First-principles data

Formula, Symmetry, Case, Method, "Nearest-neighbor distance of Bi at the dislocation core, charge state 0 [angstrom]", Löwdin charge on Bi at the dislocation core in charge state 0 [e], Separation between the most favourable binding site and the centre of the dislocation core in charge state 0 [angstrom], "Percentage excess in Voronoi volume, in the pristine core, at its preferred site in charge state 0 [%]"
GaAs, No. 216, "Bi_As substitutional defect in the As core of a 60° full dislocation, Burgers vector 1/2⟨110⟩, line along ⟨110⟩, glide plane (111), core structure: glide set, with a 5/7 ring and a single period, one defect per 16.0 Å of line", r2SCAN meta-GGA, 2.67, 0.20, 3.5, 9.4